Simulation summary

When AlInO5Sr2 in Pbcm is calculated with r2SCAN, the calculated energy band gap is 2.54 eV.
We ran r2SCAN+U on barium cuprate in P6/mmm and found that its energy lowering from the trial's own spin structure to the most stable one found, whether collinear or non-collinear is 6.3 meV per magnetic atom, its non-collinear energy gain ΔE at fixed cell and atomic positions is 7.6 meV per magnetic atom, its angle between the nearest non-collinear spins is 120 deg, its E(lowest collinear) − E(noncollinear) is 6.3 meV per magnetic atom, its noncoplanar energy gain ΔE vs. the lowest collinear or coplanar spin arrangement is 0.0 meV per magnetic atom and its EFM − E_min (minimum over collinear and non-collinear orders) is 104 meV per magnetic atom.
When As6Ge3S in P21/c is calculated with r2SCAN+rVV10, the ΔHf is -0.09 eV/atom.
When CrLi2NbO8V2 in C2/c is calculated with r2SCAN+U (remark: not an altermagnet, but too close in energy to one to be ranked), the degree of spin polarisation of a current flowing in the best direction is 0.00 %, the largest altermagnetic band splitting is 0.00 eV and the average AM spin splitting is 0.000 eV.
When As2SeSn4 in I4/mmm is calculated with r2SCAN+rVV10, the ΔHf is 0.04 eV/atom.
When Mn4Si3 in R-3 is calculated with r2SCAN, the net spin moment is 1.45 μB per atom.
When CuMnO4Si in F222 is calculated with r2SCAN+U, the B0 is 128 GPa.
We ran r2SCAN+U on O7P2V in P21 and found that its crystallographic density Dx is 2.97 g/cc and its formation energy ΔEcp relative to the most competing phases is -10 meV atom⁻¹.
We ran r2SCAN on FePdPt6 in Fm-3m and found that its largest atom-resolved magnetic moment is 3.59 μ_B, its μ_0M_s is 0.57 T, its magnitude of the spin polarization at the Fermi level is 31 % and its E(lowest non-FM order) − E(FM) is 60 meV per magnetic atom.
We ran r2SCAN+rVV10 on As3AuSiSn2 in Pc and found that its crystallographic density Dx is 7.15 g/cc, its formation energy ΔEcp relative to the most competing phases is 96 meV atom⁻¹, its cohesive energy Ec is 3.56 eV/atom and its DOS at EF is 0.18 per eV per atom.
We ran r2SCAN+rVV10 on the rock salt tin(II) sulfide (110) surface in Fm-3m and found that its electron work function is 4.04 eV. Experimentally, SnS (Pnma) has a work function of 4.32 eV (single crystal, 300 K, XPS secondary electron cutoff).
When OSeW in Imm2 is calculated with r2SCAN+rVV10, the net spin moment is 0.00 μB per atom.
We ran r2SCAN on the LaMoN3 (110) surface in C2/c and found that its surface energy per unit area is 0.84 J/m².
When CaO12PtW3 in R-3 is calculated with HSE06, the calculated minimum direct band gap is 3.86 eV and the calculated band gap with SOC is 3.66 eV.
We ran r2SCAN on CoSnSi2 in P4/mmm and found that its largest atom-resolved magnetic moment is 0.97 μ_B, its μ_0M_s is 0.19 T, its magnitude of the spin polarization at the Fermi level is 5 % and its E(lowest non-FM order) − E(FM) is 6 meV per magnetic atom.
We ran r2SCAN+rVV10 on pyrite-type PtP2 in Pa-3 and found that its net spin moment is 0.00 μB per atom.
We ran r2SCAN on Al2MoO6 in R3 and found that its calculated energy band gap is 2.70 eV.
We ran r2SCAN on Ca3TeSe2 in P-3m1 and found that its ΔHf is -2.17 eV/atom.
When Ir2O5Sr in P4bm is calculated with r2SCAN, the cell volume per atom is 12.4 A^3/atom.
When the (111) surface of gamma′-Fe4N in Pm-3m is calculated with r2SCAN, the surface energy per unit area is 2.11 J/m².
When Cu2BeO4 in Pnma is calculated with r2SCAN, the crystallographic density Dx is 5.38 g/cc, the formation energy ΔEcp relative to the most competing phases is 60 meV atom⁻¹ and the cohesive energy Ec is 4.52 eV/atom.
We ran r2SCANh on CsK2NaGe2Si2 in Pnma and found that its calculated minimum direct band gap is 2.16 eV, its calculated band gap with SOC is 2.13 eV and its crystallographic density Dx is 2.72 g/cc.
We ran r2SCAN+rVV10 on O5Pb2Ti in Pbam and found that its cell volume per atom is 14.1 A^3/atom.
We ran r2SCAN on the B3BaC2N (001) surface in C2 and found that its surface energy per unit area is 0.87 J/m².
When As4CsSr4Y in C2/m is calculated with r2SCAN, the net spin moment is 0.00 μB per atom.
When the B3Ru2 (11-28) surface in P63/mmc is calculated with r2SCAN, the electron work function is 4.54 eV.
We ran r2SCAN on C2GeMn2Ta in P63/mmc and found that its cell volume per atom is 11.7 A^3/atom.
When InTaS4 in P63/mmc is calculated with r2SCAN+rVV10, the crystallographic density Dx is 5.58 g/cc, the formation energy ΔEcp relative to the most competing phases is 250 meV atom⁻¹, the cohesive energy Ec is 4.58 eV/atom and the DOS at EF is 0.61 per eV per atom.
We ran r2SCAN on InN5SiZr2 in Pnma and found that its cell volume per atom is 12.5 A^3/atom.
When NiO5Sr3 in C2/m is calculated with r2SCAN+U, the crystallographic density Dx is 5.22 g/cc, the formation energy ΔEcp relative to the most competing phases is 18 meV atom⁻¹ and the DOS at EF is 0.18 per eV per atom.
We ran r2SCAN+U on TiNb2O4 in P1 and found that its cell volume per atom is 12.1 A^3/atom.
When Al20LaMo2 in Fd-3m is calculated with r2SCAN, the B0 is 103 GPa.